Computed values

Ag2CO3 (space group P21/m); r²SCAN shifted to the HSE06 gap; calculated excess of the optical onset over the energy gap: 1.51 eV; lowest photon energy with direct absorption coefficient α_dir ≥ 10 μm⁻¹: 3.83 eV; optical absorption coefficient for vertical transitions at a wavelength of 589 nm: 0.00 per μm; ideal solar cell efficiency for a 0.5 μm thick absorber with direct absorption only: 3.2 %
PbBiPuO6 (space group P-31c); r²SCAN shifted to the HSE06 gap; calculated excess of the optical onset over the energy gap: 0.06 eV; lowest photon energy with direct absorption coefficient α_dir ≥ 10 μm⁻¹: 2.66 eV; optical absorption coefficient for vertical transitions at a wavelength of 589 nm: 0.00 per μm; ideal solar cell efficiency for a 0.5 μm thick absorber with direct absorption only: 11.8 %
AgCu2NbSe4 (space group P-42m); r²SCAN+rVV10 shifted to the HSE06 gap; calculated excess of the optical onset over the energy gap: 0.74 eV; lowest photon energy with direct absorption coefficient α_dir ≥ 10 μm⁻¹: 2.94 eV; optical absorption coefficient for vertical transitions at a wavelength of 589 nm: 0.00 per μm; ideal solar cell efficiency for a 0.5 μm thick absorber with direct absorption only: 5.6 %
Rb2HfSeS2 (space group Cmcm); r²SCAN+rVV10 shifted to the HSE06 gap; calculated excess of the optical onset over the energy gap: 0.12 eV; lowest photon energy with direct absorption coefficient α_dir ≥ 10 μm⁻¹: 3.09 eV; optical absorption coefficient for vertical transitions at a wavelength of 589 nm: 0.00 per μm; ideal solar cell efficiency for a 0.5 μm thick absorber with direct absorption only: 8.4 %
K2LiNp2S6 (space group C2/m); r²SCAN+rVV10 shifted to the HSE06 gap; calculated excess of the optical onset over the energy gap: 0.02 eV; lowest photon energy with direct absorption coefficient α_dir ≥ 10 μm⁻¹: 1.01 eV; optical absorption coefficient for vertical transitions at a wavelength of 589 nm: 4.0 per μm; ideal solar cell efficiency for a 0.5 μm thick absorber with direct absorption only: 30.5 %
CuMgAuO4 (space group Imma); r²SCAN shifted to the HSE06 gap; calculated excess of the optical onset over the energy gap: 0.45 eV; lowest photon energy with direct absorption coefficient α_dir ≥ 10 μm⁻¹: 2.43 eV; optical absorption coefficient for vertical transitions at a wavelength of 589 nm: 6.6 per μm; ideal solar cell efficiency for a 0.5 μm thick absorber with direct absorption only: 17.3 %
Bi2Se3 (space group P-3m1); r²SCAN+rVV10 shifted to the HSE06 gap; calculated excess of the optical onset over the energy gap: 0.44 eV; lowest photon energy with direct absorption coefficient α_dir ≥ 10 μm⁻¹: 2.04 eV; optical absorption coefficient for vertical transitions at a wavelength of 589 nm: 16 per μm; ideal solar cell efficiency for a 0.5 μm thick absorber with direct absorption only: 21.9 %
Ag2CdSnSe2S2 (space group C2); r²SCAN+rVV10 shifted to the HSE06 gap; calculated excess of the optical onset over the energy gap: 0.03 eV; lowest photon energy with direct absorption coefficient α_dir ≥ 10 μm⁻¹: 2.27 eV; optical absorption coefficient for vertical transitions at a wavelength of 589 nm: 8.3 per μm; ideal solar cell efficiency for a 0.5 μm thick absorber with direct absorption only: 30.3 %
8-MnP4 (space group C2/c); r²SCAN shifted to the HSE06 gap; calculated excess of the optical onset over the energy gap: 0.25 eV; lowest photon energy with direct absorption coefficient α_dir ≥ 10 μm⁻¹: 2.49 eV; optical absorption coefficient for vertical transitions at a wavelength of 589 nm: 4.8 per μm; ideal solar cell efficiency for a 0.5 μm thick absorber with direct absorption only: 23.8 %
Cs5AgPoO2 (space group P4/mmm); r²SCAN shifted to the HSE06 gap + SOC; calculated excess of the optical onset over the energy gap: 0.37 eV; lowest photon energy with direct absorption coefficient α_dir ≥ 10 μm⁻¹: 2.77 eV; optical absorption coefficient for vertical transitions at a wavelength of 589 nm: 0.00 per μm; ideal solar cell efficiency for a 0.5 μm thick absorber with direct absorption only: 12.4 %
Bi4Ti3O12 (space group I4/mmm); r²SCAN shifted to the HSE06 gap + SOC; calculated excess of the optical onset over the energy gap: 1.11 eV; lowest photon energy with direct absorption coefficient α_dir ≥ 10 μm⁻¹: 3.78 eV; optical absorption coefficient for vertical transitions at a wavelength of 589 nm: 0.00 per μm; ideal solar cell efficiency for a 0.5 μm thick absorber with direct absorption only: 1.2 %
BiInS3 (space group Pnma); r²SCAN+rVV10 shifted to the HSE06 gap; calculated excess of the optical onset over the energy gap: 0.35 eV; lowest photon energy with direct absorption coefficient α_dir ≥ 10 μm⁻¹: 2.95 eV; optical absorption coefficient for vertical transitions at a wavelength of 589 nm: 0.00 per μm; ideal solar cell efficiency for a 0.5 μm thick absorber with direct absorption only: 10.6 %
PbEuI4 (space group C2/m); r²SCAN+rVV10 shifted to the HSE06 gap; calculated excess of the optical onset over the energy gap: 0.58 eV; lowest photon energy with direct absorption coefficient α_dir ≥ 10 μm⁻¹: 5.48 eV; optical absorption coefficient for vertical transitions at a wavelength of 589 nm: 0.00 per μm; ideal solar cell efficiency for a 0.5 μm thick absorber with direct absorption only: 4.4 %
NbSb3(PO4)6 (space group R3); r²SCAN shifted to the HSE06 gap; calculated excess of the optical onset over the energy gap: 0.41 eV; lowest photon energy with direct absorption coefficient α_dir ≥ 10 μm⁻¹: 3.18 eV; optical absorption coefficient for vertical transitions at a wavelength of 589 nm: 0.00 per μm; ideal solar cell efficiency for a 0.5 μm thick absorber with direct absorption only: 3.6 %
LiCmPo2 (space group R-3m); r²SCAN+rVV10 shifted to the HSE06 gap; calculated excess of the optical onset over the energy gap: 0.37 eV; lowest photon energy with direct absorption coefficient α_dir ≥ 10 μm⁻¹: 2.26 eV; optical absorption coefficient for vertical transitions at a wavelength of 589 nm: 6.2 per μm; ideal solar cell efficiency for a 0.5 μm thick absorber with direct absorption only: 21.2 %
SrYCuSeS2 (space group Cmcm); r²SCAN shifted to the HSE06 gap; calculated excess of the optical onset over the energy gap: 0.73 eV; lowest photon energy with direct absorption coefficient α_dir ≥ 10 μm⁻¹: 3.86 eV; optical absorption coefficient for vertical transitions at a wavelength of 589 nm: 0.00 per μm; ideal solar cell efficiency for a 0.5 μm thick absorber with direct absorption only: 6.5 %